At the r2SCAN level, GeN4O2Si3 (#1) shows a mean distance from Si to its 4 nearest neighbours of 1.701 Å. At the LDA level, S2Se2TaW (#8) (remark: doubtful) shows a density of states within about 0.4 eV of the Fermi level of 0.450 states/eV per atom. According to HSE06@PBE, the point defect V_Se (q = 0) in sphalerite zinc(II) selenide (32-atom cell) has a theoretical widest gap near the Fermi level of 2.500 eV and a theoretical gap between filled and empty levels of 2.500 eV. When undoped ZnSe (F-43m) is measured, the band gap is 2.58 eV (298 K, direct). At the r2SCAN level, the point defect Al_Ni in As2Ni4Zr (#136) (6.25% Al) shows a density of states within about 0.4 eV of the Fermi level of 0.621 states/eV per atom. At the RPBE level, a thin film exposing the (001) face of vanadium disilicide (about 10 Å thick, with Ta for the outermost V) shows a density of states within about 0.2 eV of the Fermi level of 0.634 states/eV per atom. According to RPBE, GeSi5Sn2 (#8) has a formation energy of 0.13 eV/atom. According to PBEsol, the (010) surface of IrGe (Pnma) (3.6 Å film) has a density of states within about 0.2 eV of the Fermi level of 0.649 states/eV per atom. At the PBEsol level, the point defect V_Zr (q = 0) in a sheet of IPZr (36-atom cell) (remark: doubtful) shows an electron affinity of 5.05 eV.